DFT results

Hf3 O12 Sr4 Ti1 in P-1, No. 2, neutral Sr vacancy (VSr) (8-fold site), simulation box of 40 atoms
functional: optB88-vdW
remark: doubtful: the moment doesn't fit the electron count, so bands are partly filled on this k-mesh
total magnetization of the cell: 1.778 μB
max. atomic spin moment ms: 0.392 μB

Cd4Zn2STe5 in P1, Mg substituting for Zn (site 1 of 2), 1 in 6
functional: DFT (r2SCAN)
energy of substitution: -1.02 eV

Hf1 Mn1 Sb2 in P-3m1, No. 164, (10-10) surface plane, slab thickness = 10.3 Å
functional: DFT (PBEsol)
E_vac − EF: 4.71 eV

FeCo4, (0001) film, about 8 Å thick ({111} on the underlying cubic axes)
functional: DFT-LDA
calculated band gap: 0.00 eV

half-Heusler MnRhSb, (1 1 0) surface plane, slab thickness = 10.6 Å
functional: DFT-LDA
E_vac − EF: 4.69 eV

Ge1 Se2 in I-42d, No. 122, I incorporated on the Se sublattice (ISe), 1 of 32 replaced
functional: DFT (r2SCAN)
energy of substitution: 1.17 eV

As6 P9 S3 Sc17 Zr1 in P1, No. 1
functional: DFT (r2SCAN)
electronic DOS in a window of about ±0.4 eV centered on the Fermi energy: 0.230 states/eV per atom

Ca2 Fe1 N2 in C2/m, No. 12
functional: DFT (PBEsol)
remark: not the ground state
total magnetic moment per atom: 0.39 μB/atom

Cu1 O1 in P42/mmc, No. 131, Sn incorporated on the Cu sublattice (SnCu), 1 of 16 replaced
functional: OFR2
remark: doubtful: it includes the strain energy of another functional's geometry
energy of substitution: -0.22 eV

NaIrS2 in P-3m1
functional: PET-MAD-S 1.6+D3(BJ) (machine-learned potential)
incompressibility: 78 GPa

F1 La1 O3 Se1 in P21/m, No. 11
functional: hybrid DFT (HSE06)
calculated band gap: 5.85 eV

Sc3MnAl3Si2 in P-62m
functional: DFT (PBEsol)
remark: not the ground state
total magnetic moment per atom: 0.14 μB/atom

SiSe in Cmc21, sheet, 2 layers
functional: MVS
conduction band minimum below the vacuum level: 4.22 eV

Ni3Ga2Al in P-3m1, (11-20) surface, 8.1 Å film
functional: DFT-LDA
calculated band gap: 0.00 eV

Co5 Fe1 Ni2 in I4/mmm, No. 139, (1 0 0) surface plane, slab thickness = 8.7 Å
functional: r2SCAN+rVV10
electronic DOS in a window of about ±0.2 eV centered on the Fermi energy: 0.899 states/eV per atom
spin polarization ratio near the Fermi energy: -65.78 %
max. atomic spin moment ms: 3.166 μB

CsLiCdO2 in P-1, (010) surface, 5.6 Å film
functional: r2SCAN+D4
remark: doubtful: it includes the strain energy of another functional's geometry
surface energy: 0.63 J/m2

Si5C in P-4m2, S substituting for C, 1 in 8
functional: hybrid DFT (HSE06)
energy of substitution: -0.20 eV

Mn3 Na1 O6 in C2/m, No. 12, (0 1 0) surface plane, slab thickness = 8.4 Å
functional: DFT (r2SCAN)
conduction band minimum below the vacuum level: 4.14 eV

Cr5 Mg1 Se8 in I-4m2, No. 119
functional: DFT-LDA
electronic DOS in a window of about ±0.4 eV centered on the Fermi energy: 0.313 states/eV per atom
spin polarization ratio near the Fermi energy: 97.60 %
max. atomic spin moment ms: 3.782 μB

chalcopyrite CdSnSb2, (1 1 0) surface plane, slab thickness = 9.2 Å
functional: DFT-LDA
conduction band minimum below the vacuum level: 4.45 eV

Co1 V8 in I4/mmm, No. 139, (1 1 0) surface plane, slab thickness = 6.2 Å
functional: GAM
electronic DOS in a window of about ±0.2 eV centered on the Fermi energy: 1.542 states/eV per atom

Cd5 S3 Se3 Zn1 in R3, No. 146, Bi incorporated on the Se sublattice (BiSe) (site 3 of 3), 1 of 12 replaced
functional: hybrid DFT (HSE06)
total magnetization of the cell: 1 μB
max. atomic spin moment ms: 0.299 μB

Hg2 S3 Te1 Zn2 in P3m1, No. 156, (11-20) surface plane, slab thickness = 6.1 Å
functional: DFT (PBEsol)
surface energy: 0.19 J/m2

CuNi3V4O14 in P1
functional: hybrid DFT (HSE06)
calculated band gap: 3.06 eV